{"formula": "amorphous mixed oxide of indium, gallium and zinc in the atomic proportions 1:1:2", "case": "Zn atom (bonded to 4 O; to 5 O without the defect; 2.35 Å from the defect) at an O vacancy holding one H (charge -1; as H on metal; the missing O was bonded to 2 In and 2 Zn; nearest metals In at 1.7 Å, Zn at 1.9 Å, Zn at 2.0 Å, Zn at 2.6 Å and Zn at 3.3 Å)", "xc": "HSE06 on r²SCAN geometries", "remark": "such values missed their lab check; a learned potential made the glass; it may ionize in a larger cell; metals trap two of the electrons, and in HSE06 such forms are almost never as stable as charge +1; includes a lasting rearrangement of the glass", "quadrupole coupling C_Q of ⁶⁷Zn [MHz]": 31.1}
{"formula": "orthorhombic titanium disilicide (TiSi2)", "sg": "Fddd", "case": "hydrogen interstitial defect, in equilibrium with H2 at 1 bar, compound phases excluded", "xc": "r2SCAN", "remark": "not checked against measurements", "log10 of the solubility in H atoms per host atom (100 °C)": -10.9, "log10 of the solubility in H atoms per host atom (400 °C)": -7.5, "log10 of the solubility in H atoms per host atom (800 °C)": -5.9}
{"formula": "ZnO (P63mc) with Hf on 2.08% of the Zn sites (8.8×10²⁰ cm⁻³)", "case": "periodic array of neutral dopants, at the undoped r2SCAN lattice, no spin-orbit coupling", "xc": "r2SCAN", "remark": "the same calculation in HSE06 missed its lab check", "calculated change in the band gap (undoped host with as many electrons in jellium) [eV]": -0.037, "rise of the absorption edge (undoped host with as many electrons in jellium) [eV]": 1.621, "optical effective mass (undoped host with as many electrons in jellium) [m_e]": 0.522, "unscreened plasma energy (undoped host with as many electrons in jellium) [eV]": 2.16}
{"formula": "aqueous cleavage of the B-O bond of B(OH)2-OPO(OH)2 (a cluster model of borophosphosilicate glass) by water", "case": "+3 explicit H2O, pure H2O, associative", "xc": "B3LYP-D4/C-PCM", "remark": "this method missed its lab check", "Gibbs energy rise at 25 °C (between the two points that set ωB97M-V's barrier) [kJ/mol]": 25.7}
{"formula": "CCHCHO* dissociation to CCHCO* + H* at the (111) surface of copper", "xc": "rev-vdW-DF2", "remark": "this method missed its lab check", "activation barrier from the adsorbed reactant [eV]": 1.15}
{"formula": "Al(N(CH3)3) adsorbed on Ru(0001)", "xc": "optB88-vdW//rev-vdW-DF2", "remark": "the same calculation in rev-vdW-DF2 missed its lab check", "formation energy (against Al(s), CH4(g), NH3(g) and H2(g)) [eV]": 0.09}
{"formula": "rhombohedral lanthanum aluminium oxide", "sg": "R-3c", "case": "substitutional carbon on the aluminum site", "xc": "HSE06", "remark": "a charge may not be stable; this method missed its lab check on levels", "zero phonon line (hole capture at charge 0) [eV]": 4.23, "relaxation energy (hole capture at charge 0) [eV]": 2.04, "mean phonon energy (hole capture at charge 0) [meV]": 94, "lower bound on the Huang Rhys factor (hole capture at charge 0)": 21.8, "classical barrier to nonradiative capture (hole capture at charge 0) [eV]": 0.59, "emission peak if radiative (hole capture at charge 0) [eV]": 2.19}
{"formula": "amorphous Si3N4 film surface with NH2 and NH site densities of 4.3 and 4.3 nm⁻², respectively", "case": "reaction Mo(CO)6 → Mo(CO)5* + CO at a full inhibitor layer of trichloro(propyl)silane (bound by Si(nPr)Cl3 + H* → SiC3H7Cl2* + HCl; 2.6 per nm²), less one molecule per cell,, lateral cell area: 1.16 nm²", "xc": "ωB97M-V//r²SCAN+rVV10", "remark": "not checked against measurements; its edge-sharing tetrahedra may be unusually reactive; one patch of a glass that a learned potential made; the slab has a lower form", "transition-state energy (relative to the separated reactants) [eV]": 1.16, "activation barrier (from the adsorbed state) [eV]": 1.73, "shift of the transition-state energy by the inhibitor (inhibited less uninhibited surface, each at its best site) [eV]": 0.59, "reaction energy (from the separated reactants to the adsorbed products) [eV]": 0.54, "reaction energy (from the separated reactants to the separated products) [eV]": 0.67}